PBEsol on r2SCAN+rVV10 geometries predicts that a zero-bias MIM junction of FE Hf0.5Zr0.5O2(001) (Pca2_1) with Mo(110) on both sides (8 cation planes thick, ordered alloy, bcc Mo strained to fit the film, abrupt single-domain model, polarization counted from cubic fluorite, with 1/2 O removed and 1/2 F added for each outermost cation at its top interface, at the top electrode) (remark: the same calculation in r2SCAN+rVV10 missed its lab check; includes any change in the interface's bonding) has a change in the electron barrier on polarization switching (pointing away from the electrode minus toward it) of -0.12 eV.